Computed values

According to ωB97M-V//ωB97X-D3(BJ), gaseous Rh(CO)4⁺ (cation of: tetracarbonylrhodium) has a spin multiplicity of the lowest electronic state of 1. According to RPBE, a Si dangling bond (backed by two Si and one O) near the interface of SiO2 on Si(001) (model 3) (0.7 Å into the Si from interface 2, total charge 0, reaction: Si-H → H in one of that atom's back bonds) (remark: one path at one site in one model; the same calculation in HSE06 missed its lab check) has an activation energy of the forward reaction of 1.75 eV, an E_TS − E_FS of 0.04 eV and an energy of the final state relative to the initial state of 1.72 eV. According to hybrid DFT (HSE06), the point defect Mn_i in zinc-blende GaAs (remark: a lower state may be missing; this method missed its lab check on levels) has a ZPL (h⁺ capture at q = +1) of 1.15 eV. At the B2GP-PLYP-D3(BJ)//ωB97X-D3(BJ) level, gaseous SiH(NEt2)2 (name: bis(diethylamido)hydridosilicon) (remark: not checked against measurements) shows a vertical ionization potential of 6.41 eV, an adiabatic ionization energy (AIE) of 5.10 eV, a vertical EA of 0.17 eV, an adiabatic EA of 0.98 eV and a VDE of the anion of 1.81 eV. According to r2SCAN+rVV10//rev-vdW-DF2, the reaction SiCl2CH3* → CH3* + SiCl2* on Ni/Si-terminated NiSi(111) (remark: not checked against measurements) has a ΔE_rxn (species adsorbed separately) of -0.52 eV. At the transition-state theory on rev-vdW-DF2//r2SCAN+rVV10 level, the reaction Ru(EtCp)2 → C14H17Ru* + H* (by C-H scission; Ru(EtCp)2 = bis(ethylcyclopentadienyl)ruthenium) at a full inhibitor layer of acetic acid (bound by AcOH → C2H3O* + O* + ½ H2; 3.9 per nm²) on pristine Mo(110) (1.54 nm² surface unit cell, gas-phase pressure of 10 Pa) (remark: not checked against measurements; with estimated vibrations) shows an Arrhenius activation energy of the surface reaction starting from the adsorbed state at 250 °C of 1.47 eV, a base-10 logarithm of the unimolecular rate constant from the adsorbed state in s⁻¹ at 250 °C of -1.2, a log10 of the reverse rate constant in s⁻¹ at 250 °C of 4.7 and a log10 of the reaction probability at 250 °C of -12.1. According to HSE06 on r2SCAN geometries, an In atom (neighbours O at 2.07, 2.11, 2.12, 2.18 and 2.24 Å; H at 2.43 Å; nearest metal Zn at 3.05 Å; 2.43 Å from the defect) at interstitial H (charge 0; as H on metal; nearest metals Zn at 1.8 Å, In at 2.4 Å, Zn at 2.5 Å, In at 2.9 Å and Ga at 3.2 Å) in amorphous InGaZnO4 of low density (5.53 g/cm³) (remark: a learned potential made the glass; this method's Ga and In couplings were 30 to 70% too small in two measured radicals; the isotropic part lacks core polarization; this form is never the stable one in HSE06) has an isotropic part of the ¹¹⁵In hyperfine tensor of -113 MHz, a ¹¹⁵In hyperfine interaction along the principal axis of weakest coupling of -109 MHz, an A_mid(¹¹⁵In) (hyperfine principal value of intermediate magnitude) of -115 MHz and a ¹¹⁵In A-tensor principal value (largest by absolute value) of -116 MHz. According to optB88-vdW//rev-vdW-DF2, the reaction Rh(EtCp)(chd)* → Rh(cyclo[CH2CHCHCHCHCH])(EtCp)* + H* on Rh(111) (chd: 1,3-cyclohexadiene) (remark: the same calculation in rev-vdW-DF2 missed its lab check) has an E_a from the adsorbed reactant of 0.76 eV and a TS energy vs. gas-phase reactant of -0.75 eV. At the B2GP-PLYP-D3(BJ)//ωB97X-D3(BJ) level, gaseous TaCl5(OH2) (name: aquapentachlorotantalum) (remark: not checked against measurements) shows a vertical ionization potential of 10.69 eV, an adiabatic ionization energy (AIE) of 9.78 eV, a vertical EA of 1.95 eV, an adiabatic EA of 2.28 eV and a VDE of the anion of 2.65 eV. According to rev-vdW-DF2, the elementary step MoBr2(ads) + H(ads) → MoBr(ads) + HBr(ads) on tetragonal MoSi2(112) with Si termination (remark: this method missed its lab check) has a ΔE‡ from the separately adsorbed reactants of 1.89 eV. According to HSE06 band edges on the r2SCAN+rVV10 line-up, a short-circuited TiN(111)/Hf0.5Zr0.5O2(001)/TiN(111) capacitor with a polar Pca2_1 film and Ti-terminated electrodes (8 cation planes thick, ordered alloy, rock-salt TiN strained to fit the film, abrupt single-domain model, polarization counted from cubic fluorite, with Ti in place of all the outermost cations at its top interface, polarized toward the top interface) (remark: this method missed its lab check; sensitive to spin; the film became distorted at an interface) has a conduction-band offset from the electrode Fermi level (P away from the interface) of 1.34 eV, an E_C − E_F at the interface that the polarisation points towards of 1.05 eV, a Φ_p (P pointing away from the interface) of 4.43 eV and a hole Schottky barrier height with polarization pointing toward the interface of 4.71 eV. At the PBE0-D3(BJ) level, the gas-phase reaction InH2(OH) → InH2 + OH (remark: not checked against measurements) shows a reaction enthalpy for bond cleavage at 298 K of 373.2 kJ mol⁻¹ and a reaction entropy at 298 K and 1 bar of 142 J/(mol K). At the LAK on r2SCAN geometries level, an H atom (neighbours In at 1.74 Å (which has 4 O); nearest O at 2.37 and 2.73 Å) at interstitial H (charge -1; as H on metal; nearest metals In at 1.7 Å, Zn at 2.3 Å, Ga at 3.0 Å, In at 3.4 Å and In at 3.4 Å) in amorphous indium gallium zinc oxide with an atomic ratio of In:Ga:Zn = 2:1:1 (remark: such values missed their lab check, which had only other elements; a learned potential made the glass; usually not the lowest form at this charge) shows a ²H NMR quadrupolar coupling parameter C_Q of 0.063 MHz and an EFG asymmetry parameter η of 0.10. According to LDA on r2SCAN+rVV10 geometries, a short-circuited ZrB2(0001)/HfO2(001)/ZrB2(0001) capacitor with a polar Pca2_1 film and B-terminated electrodes (t_FE = 8 cation layers, ZrB2 (AlB2 type) strained to the FE, abrupt interfaces, single domain, P referenced to Fm-3m fluorite) (remark: the same calculation in HSE06 missed its lab check) has a conduction-band offset from the electrode Fermi level (P away from the interface) of 2.07 eV, an E_C − E_F at the interface that the polarisation points towards of 2.73 eV, a Φ_p (P pointing away from the interface) of 2.34 eV and a hole Schottky barrier height with polarization pointing toward the interface of 1.68 eV. According to HSE06 ΔSCF on HSE06+D3(BJ) geometries, a Hf atom (bonded to 6 O at 1.92 to 2.42 Å; 5.7 Å into the amorphous HfO2 from the interface) in a stack of a-HfO2 on monolayer MoS2 (remark: atoms' shifts narrowly missed their lab check; one small model of the interface; the frozen core made Hf's shifts 21% too large in test molecules) has a Hf 4f chemical shift from the average binding energy in the bulk-like region of the amorphous HfO2 of -0.30 eV. At the LAK level, Al occupying one Hf site in a monoclinic HfO2(010) stack with W(110) top and bottom electrodes and extra O at an areal density of 5.6 nm⁻² (6-fold O-coordinated site in m-HfO2, 3.0 Å from the electrode's outermost plane at interface 1, 9.4×10¹³ cm⁻²) (remark: one site in one model) shows an electrons donated by the defect to the electrode (Bader) of -0.45 and a Q_Bader(Al) of 2.60 e. According to r2SCAN+rVV10, a B1-SrO/B1-BaO (111) superlattice (2/1 cation-layer stacking, stress-free) (remark: not checked against measurements) has an energy relative to 0.667 rock-salt SrO + 0.333 rock-salt BaO of 39.5 meV per formula unit. According to DFT (r2SCAN), the Mg_Hf–Va_O pair in monoclinic HfO2 (lowest-energy configuration for each charge state) (remark: its two charges lie on unlike sites or axes; not checked against measurements) has a transition level ε(0/1-) measured from the VBM of 3.63 eV, a pressure coefficient of the (0/-1) charge transition level with respect to the valence band edge of 9 meV/GPa and a pressure coefficient of E_C − ε(0/-1) of -3 meV/GPa. At the ωB97M-V/C-PCM//B3LYP-D4 level, the reaction of Si(OH)3–OSi(OH)3 (model compound for SiO2) with H3PO4 and the H3O⁺ ion that cleaves the Si–O linkage in water (associative reaction path, 1 M etchant as a preformed complex, 3 added explicit waters) (remark: this method missed its lab check) shows a Δ‡G at 25 °C (greatest increase from the reactants or any preceding local minimum) of 65.2 kJ mol⁻¹ and a log10 of the per-bond transition state theory rate in s⁻¹ at 25 °C with 1 M preformed etchant complex of 1.4. At the r2SCAN+rVV10 level, the reaction N-H* + Hf(OiPr)4 → N-Hf(OiPr)3* + iPrOH (Hf(OiPr)4 = tetraisopropoxohafnium) on amorphous Si3N4 with 4.3 NH2 and 4.3 NH per 100 Å² of surface (2.33 nm² supercell) (remark: its edge-sharing tetrahedra may be unusually reactive; one patch of a glass that a learned potential made; the slab has a lower form) shows a Hf-N distance of the bond formed in the reaction, in the product geometry of 2.07 angstrom. At the ωB97M-V//ωB97X-D3(BJ) level, gaseous PtS (name: platinum monosulfide) (remark: the singlet is spin-contaminated, so the true gap is probably about twice this) shows an E_el(S = 0) − E_el(S = 1) of 0.26 eV. At the hybrid DFT (HSE06) level, gadolinium-doped wurtzite GaN (25% of cation sites) (fully relaxed, single Ga36Gd12N48 SQS) (remark: the same calculation in r2SCAN+rVV10 missed its lab check) shows a high-frequency dielectric constant perpendicular to the c axis of 5.65 and an ε_zz^∞ (z ∥ c) of 5.70. According to HISS, the point defect Mg_Si in alpha-quartz SiO2 (N↑ − N↓ equivalent to 1 μB at q = +1 and 0 μB at q = 0) (remark: it has rearranged away from the named sites; the same atoms are lower as another defect; such values missed their lab check) has a vertical transition energy for radiative electron capture, initial charge state +1 of 5.34 eV, a Franck-Condon photoionization energy for electron release from charge 0 of 8.71 eV, a vertical optical emission energy, defect to valence band, charge 0 before capture of 0.26 eV and a vertical excitation energy from the VBM to the defect level, initial charge state +1 of 3.63 eV. According to hybrid DFT (HSE06), an O vacancy holding two H in amorphous In-Zn oxide (In:Zn = 1:2) (average over sites) (remark: a learned potential made the glass; not checked against measurements) has a reaction energy (eV/H) for vacancy filling from gaseous H2, empty q = 0, filled q = 0, Fermi level pinned at the CBM, negative = favorable of 0.37 eV and a reaction energy (eV/H) for vacancy filling from gaseous H2, empty q = +2, filled q = 0, Fermi level pinned at the CBM, negative = favorable of 0.19 eV.